Computed values

With PBEsol ΔSCF on r²SCAN+rVV10 geometries, we obtain for a surface O atom (bonded to 3 Al, and to Ti of the adsorbate; 0.1 Å below the adsorbate-free surface's top heavy atom; O-Al 1.79 to 1.98 Å, O-adsorbate Ti 2.19 Å) beside intact adsorbed TiCl4 on bare α-Al₂O₃ (0001) substrate (surface coverage 0.73 nm⁻²) (remark: its lab check passed, but had no case like this; partly dissociated, with a bond stretched by over 18%) an O 1s binding energy (referenced to the vacuum level of the adsorbate-free surface, calibrated to one measured line) of 536.13 eV and an O 1s relative binding energy (substrate line set to zero) of 0.67 eV. With HSE06 ΔSCF on r²SCAN+rVV10 geometries, we obtain for a surface O atom (bonded to H and Si, and to Ga of the adsorbate; donating an H bond to O; 0.2 Å below the adsorbate-free surface's top heavy atom) beside intact adsorbed GaMe3 on (101) surface of α-cristobalite SiO₂ with a single-silanol density of 4.9 nm⁻² (surface coverage 0.61 nm⁻²) (remark: its lab check passed, but had no case like this) an O 1s binding energy (referenced to the vacuum level of the adsorbate-free surface, calibrated to one measured line) of 538.77 eV and an O 1s relative binding energy (substrate line set to zero) of 0.82 eV. Calculations on a surface O atom (bonded to 2 Hf, and to C of the adsorbate; 0.6 Å below the adsorbate-free surface's top heavy atom) beside intact adsorbed CoCp(CO)2 on hydroxylated monoclinic HfO₂(-111) surface (2.3 terminal OH/nm², 2.3 bridging OH/nm²) (surface coverage 0.76 nm⁻²) with HSE06 ΔSCF on r²SCAN+rVV10 geometries (remark: its lab check passed, but had no case like this; a bond of the surface opens; less sure, as electrons probably drifted into a level that the hole pulls down) yield an O 1s binding energy (referenced to the vacuum level of the adsorbate-free surface, calibrated to one measured line) of 536.66 eV and an O 1s relative binding energy (substrate line set to zero) of 1.47 eV. Calculations on an O atom (bonded to H and C, and to Ir of the surface; donating an H bond to O) of intact adsorbed EtOH on p(2×2)-O/Ir(111) (0.25 ML, fcc hollow) (surface coverage 0.98 nm⁻²) with RPBE ΔSCF on r²SCAN+rVV10 geometries yield an O 1s core-level binding energy relative to E_F (calibrated against one experimental peak) of 532.72 eV. Calculations on an O atom (bonded to C, and to 2 Mo of the surface) of intact adsorbed MeCHO on bare Mo(110) (coverage 0.89 per nm²) with r²SCAN ΔSCF on r²SCAN+rVV10 geometries yield an O 1s core-level binding energy relative to E_F (calibrated against one experimental peak) of 531.20 eV. Calculations on an O atom (bonded to C, and to Ga of the surface) of intact adsorbed CO2 on bare non-crystalline InGaZnO₄ (surface coverage 0.86 nm⁻²) with r²SCAN ΔSCF on r²SCAN+rVV10 geometries (remark: its lab check passed, but had no case like this; one small patch, and a learned potential made the glass; a bond of the surface opens) yield an O 1s binding energy (referenced to the vacuum level of the adsorbate-free surface, calibrated to one measured line) of 538.03 eV, an O 1s relative binding energy (substrate line set to zero) of 2.00 eV, an O 1s core-level shift excluding final-state screening, relative to the same line of the substrate of 0.70 eV and a core-hole screening contribution to the O 1s BE shift relative to the substrate signal of 1.30 eV. With RPBE ΔSCF on r²SCAN+rVV10 geometries, we obtain for a surface O atom (bonded to 2 Ru, and to C of the adsorbate; 0.6 Å above the adsorbate-free surface's top heavy atom) beside intact adsorbed benzaldehyde on (0001) face of ruthenium with 25% of its hcp hollows filled by oxygen in a 2×2 superstructure (surface coverage 0.99 nm⁻²) (remark: its lab check passed, but had no case like this; a bond of the surface opens) an O 1s core-level binding energy relative to E_F (calibrated against one experimental peak) of 530.54 eV. With r²SCAN ΔSCF on r²SCAN+rVV10 geometries, we obtain for an O atom (bonded to W, and to Al and Ru of the surface) of intact adsorbed WOCl4 on bare RuAl(110) (coverage 1.00 per nm²) (remark: its lab check passed, but had no case like this; at best metastable, as a reacted form is lower) an O 1s core-level binding energy relative to E_F (calibrated against one experimental peak) of 530.79 eV. With r²SCAN ΔSCF on r²SCAN+rVV10 geometries, we obtain for an O atom (in ClMoO2; bonded to Mo, and to Ga of the surface) of the adsorbed product of the step MoO2Cl2 → MoO2Cl* + Cl* on bare β-Ga₂O₃ (010) surface (surface coverage 0.73 nm⁻²) (remark: its lab check passed, but had no case like this; the surface is metastable, as it has a lower form; the product may have lower forms) an O 1s binding energy (referenced to the vacuum level of the adsorbate-free surface, calibrated to one measured line) of 536.94 eV, an O 1s relative binding energy (substrate line set to zero) of 0.60 eV, an O 1s core-level shift excluding final-state screening, relative to the same line of the substrate of 1.09 eV and a core-hole screening contribution to the O 1s BE shift relative to the substrate signal of -0.49 eV. With PBEsol ΔSCF on r²SCAN+rVV10 geometries, we obtain for a surface O atom (bonded to 2 Zr, and to Si of the adsorbate; 0.1 Å above the adsorbate-free surface's top heavy atom) beside reacted trisilylamine (split into SiH3 (on O) and H6NSi2 (on Zr)) on bare monoclinic-phase ZrO₂ (-111) substrate (surface coverage 0.75 nm⁻²) (remark: its lab check passed, but had no case like this; other products may be lower) an O 1s binding energy (referenced to the vacuum level of the adsorbate-free surface, calibrated to one measured line) of 536.36 eV and an O 1s relative binding energy (substrate line set to zero) of 1.02 eV. With HSE06 ΔSCF, we obtain for the mean line of the regular O atoms inside the amorphous SiO2 in a stack of SiO₂/4H-SiC structure with polar interfaces (remark: one small model of the interface) an O 1s BE (vs. 4H-SiC VBM, calibrated to one measured line) of 530.75 eV. With PBEsol ΔSCF on r²SCAN+rVV10 geometries, we obtain for a surface O atom (bonded to 6 La; 2.0 Å below the adsorbate-free surface's top heavy atom) beside the adsorbed product of the step MoO2Cl2 → MoO2Cl* + Cl* on clean hexagonal La₂O₃(0001) (surface coverage 0.83 nm⁻²) (remark: its lab check passed, but had no case like this; the product may have lower forms; a little less sure, as it converged slowly) an O 1s binding energy (referenced to the vacuum level of the adsorbate-free surface, calibrated to one measured line) of 533.04 eV. Calculations on an O atom (bonded to C, and to Si of the surface; accepting an H bond from O) of intact adsorbed acetylacetone (enol) on bare β-Si3N4(0001) (coverage 0.67 per nm²) with HSE06 ΔSCF on r²SCAN+rVV10 geometries (remark: its lab check passed, but had no case like this; the surface is metastable, as it has a lower form; at best metastable, as a reacted form is lower) yield an O 1s binding energy (referenced to the vacuum level of the adsorbate-free surface, calibrated to one measured line) of 538.05 eV. With r²SCAN ΔSCF on HSE06 geometries, we obtain for the mean line of the regular O atoms inside the amorphous Hf0.5Zr0.5O2 in a stack of Hf₀.₅Zr₀.₅O₂/SiO₂ bilayer on (001) silicon (remark: one small model of the interface; includes this model's interface dipole) an O 1s BE (vs. Si VBM, calibrated to one measured peak) of 530.77 eV. Calculations on an O atom (in ClMoO2; bonded to Mo, and to W of the surface; one of 2 alike) of reacted MoO2Cl2 (split into ClMoO2 (on W) and Cl (on W)) on bare W(110) slab (surface coverage 0.88 nm⁻²) with RPBE ΔSCF on r²SCAN+rVV10 geometries (remark: its lab check passed, but had no case like this; other products may be lower) yield an O 1s core-level binding energy relative to E_F (calibrated against one experimental peak) of 530.04 eV.